Calculated properties

B2InN4Sc [I-42m] was studied in PBEsol, where its bulk modulus equals 219 GPa.
Within r2SCAN+rVV10, In8La2Rh [P4/mmm] is found to have a density of states within about 0.4 eV of the Fermi level of 0.395 states/eV per atom.
AlGaSe3 [Cmc21] (uniaxially strained by +2% along [001], zero transverse strain) was studied in rev-vdW-DF2, where its calculated smallest direct gap equals 0.693 eV.
cubic aluminum nitride [F-43m] (at a pressure of 9 GPa) was studied in HSE06 (remark: doubtful), where its hole mass (harmonic mean over directions) equals 0.671 m_e.
Within HSE06+D3, C6H12N2PdS4 [P-1] is found to have a longest distance from Pd to its first shell of neighbours of 2.329 Å.
Within PBEsol+D3(BJ), KLuO2 [P63/mmc] (at a pressure of 10 GPa) is found to have a bulk modulus of 146 GPa.
Cu4Hg5Mn [P4/mmm] (under biaxial strain of -1.2% in the (001) plane) was studied in r2SCAN, where its lattice constant a equals 3.102 Å, its lattice constant c equals 17.22 Å, its density equals 13.15 g/cm³, its mean distance to the nearest neighbour equals 2.776 Å, its shortest distance from Hg to its first shell of neighbours equals 2.760 Å and its longest distance from Hg to its first shell of neighbours equals 3.743 Å.
Sn2Pb7Si [Cm] was studied in PBEsol, where its volume equals 37.0 Å³/atom.